DFT results

Within r²SCAN+rVV10, the potassium titanium oxide K2TiO3 (space group Cmcm) is found to have a magnetic moment of 0.0 μB/atom.
Within DFT-r2SCAN, the titanium tantalum carbide TiTaC2 (space group R-3m) is found to have a magnetic moment of 0.0 μB/atom.
Pb2Pa2O7 (space group P1) was studied in DFT-r2SCAN, where its magnetic moment equals 0.0 μB/atom.
Within DFT-r2SCAN, the cerium manganese silicide Ce3Mn4Si4 (space group Immm) (remark: the magnetic order is undecided) is found to have a magnetic moment of 0.1 μB/atom.
Within DFT-r2SCAN, K3CdB5O10 (space group P21/c) is found to have a magnetic moment of 0.0 μB/atom.
the titanium gallium germanide Ti6GaGe (space group P-6m2) was studied in DFT-r2SCAN, where its magnetic moment equals 0.0 μB/atom.
Within r²SCAN+rVV10, the potassium palladium arsenide K2PdAs2 (space group Cmcm) is found to have a magnetic moment of 0.0 μB/atom.
Within DFT-PBEsol, the magnesium cobalt tin germanide Mg16Co15SnGe16 (space group I-42m) is found to have a magnetic moment of 0.0 μB/atom.
the copper osmium molybdenum oxide Cu16OsMo7O32 (space group P1) was studied in HSEsol (remark: the magnetic order is undecided), where its magnetic moment equals 0.0 μB/atom.
the magnesium zirconium oxide MgZrO3 (space group I4/mcm) was studied in DFT-HSE06, where its magnetic moment equals 0.0 μB/atom.
Cu2HgSnTe3S (space group Cm) was studied in DFT-r2SCAN, where its magnetic moment equals 0.0 μB/atom.
Within r²SCAN+rVV10, Dy2NiSb4 (space group P-4m2) (remark: 4f moments left out) is found to have a magnetic moment of 0.0 μB/atom.
Within DFT-PBEsol, La3Ir2B2N3 (space group I4/mmm) is found to have a magnetic moment of 0.0 μB/atom.
intermetallic Er2Pd3In (space group P-3m1) was studied in DFT-r2SCAN (remark: 4f moments left out), where its magnetic moment equals 0.0 μB/atom.
Within r²SCAN+rVV10, Ag24TcP7Te32 (space group P1) (remark: the magnetic order is undecided) is found to have a magnetic moment of 0.0 μB/atom.
Sr(N3)2 (space group Fddd) was studied in DFT-HSE06, where its magnetic moment equals 0.0 μB/atom.
Within DFT-r2SCAN, Mo3Te4 (space group R-3) is found to have a magnetic moment of 0.0 μB/atom.
Within DFT-r2SCAN, the lithium manganese tantalum oxide Li32MnTa31O64 (space group P-6m2) (remark: the magnetic order is undecided) is found to have a magnetic moment of 0.0 μB/atom.
Within DFT-r2SCAN, Er4SiTe3 (space group Cmmm) (remark: 4f moments left out) is found to have a magnetic moment of 0.0 μB/atom.
LiMgSb (space group P63mc) was studied in r²SCAN+rVV10, where its magnetic moment equals 0.0 μB/atom.
the sodium lanthanum erbium bromide Na24LaEr7Br48 (space group P-1) was studied in r²SCAN+rVV10 (remark: 4f moments left out), where its magnetic moment equals 0.0 μB/atom.
Within DFT-r2SCAN, intermetallic MgTaIr2 (space group I4/mmm) is found to have a magnetic moment of 0.0 μB/atom.
Within DFT-r2SCAN, the copper iron iridium sulfide CuFeIrS4 (space group Imma) is found to have a magnetic moment of 0.0 μB/atom.
CuGeAsS (space group Cc) was studied in DFT-HSE06, where its magnetic moment equals 0.0 μB/atom.